Computed values

A neutral missing Pd atom (VPd) (site 2 of 5) in WPd12In3 (P4/mmm) (pure-element reservoirs, 32-atom supercell) was studied in rev-vdW-DF2 (remark: doubtful: it includes the strain energy of another functional's geometry), where its E_f equals 1.3 eV.

Within HSE06 hybrid DFT, a neutral Al-on-Co antisite (site 1 of 2) in VCo4Al5 (P4/mmm) (40-atom cell, from the pure elements) (remark: doubtful: it includes the strain energy of another functional's geometry) is found to have an E_f of 1.9 eV.

Within GGA-PBEsol, a neutral missing Ge atom (VGe) (next to 2 C and 2 Si) in ordered Ge2.5Si4.5C (Pmm2) (pure-element reservoirs, 32-atom supercell) is found to have an E_f of 2.5 eV.

A neutral Al antisite on the Mo site (AlMo) in Ti3Mo2Al (P4/mmm) (pure-element reservoirs, 24-atom supercell) was studied in r²SCAN+rVV10, where its E_f equals -1.1 eV.

Within DFT-LDA, a neutral missing Al atom (VAl) (next to 4 Co and 4 Ni) in Co2NiAl3 (P4/mmm) (pure-element reservoirs, 24-atom supercell) (remark: doubtful: it includes the strain energy of another functional's geometry) is found to have an E_f of 3.2 eV.

Within r2SCAN meta-GGA, a neutral missing N atom (VN) (site 2 of 6) in Zr2Ti3NbN6 (Pmm2) (pure-element reservoirs, 48-atom supercell) is found to have an E_f of 2.5 eV.

Within GGA-PBEsol, a neutral Pd antisite on the La site (PdLa) (18-fold site) in LaPdNi3B (P6/mmm) (pure-element reservoirs, 36-atom supercell) is found to have an E_f of 1.6 eV.

A neutral Co antisite on the Gd site (CoGd) in Gd3CoAlS7 (P6_3) (pure-element reservoirs, 24-atom supercell) was studied in r2SCAN meta-GGA (remark: doubtful: it includes the strain energy of another functional's geometry), where its E_f equals 5.7 eV.

Within GGA-PBEsol, a neutral missing In atom (VIn) (site 5 of 5) in In5GaP2Sb4 (Pmm2) (pure-element reservoirs, 24-atom supercell) is found to have an E_f of 2.5 eV.

Within HSE06+D3(BJ), a neutral S antisite on the Se site (SSe) in MoSSe (Pmma) (pure-element reservoirs, 24-atom supercell) (remark: doubtful: it includes the strain energy of another functional's geometry) is found to have an E_f of -0.3 eV.

A neutral missing Ni atom (VNi) (next to 6 Al, 2 Cu and 4 Ni) in Ni3CuAl2 (Cmmm) (pure-element reservoirs, 36-atom supercell) was studied in r2SCAN meta-GGA, where its E_f equals 1.5 eV.

Within HSE06 hybrid DFT, a neutral missing Se atom (VSe) (site 3 of 3) in ordered BaSe1.5S0.5 (P1) (pure-element reservoirs, 36-atom supercell) (remark: doubtful: it includes the strain energy of another functional's geometry) is found to have an E_f of 0.9 eV.